According to LDA (VWN), WGaP (C2) (+4.5% isotropic strain within the (001) plane) has a DOS near E_F (about ±0.2 eV) of 0.337 states/eV per atom.
At the PBEsol level, Hf3GeO (Cmcm) (remark: doubtful: two programs disagree under PBEsol) shows an Im(ñ) at 589 nm of 2.732 and an Im(ñ) at 193 nm of 1.883.
At the PET-OMAD-S (machine-learned potential) level, InGaAl8As4P6 (Pm) (-0.75% isotropic strain within the (001) plane) shows a strain-induced change in total energy of 1.207 meV atom⁻¹ and an average in-plane stress (σ_xx + σ_yy)/2 (tensile > 0) of -1.209 GPa.
According to LDA, MnCo4Ni4 (I4/mmm) has a calculated energy band gap of 0.00 eV.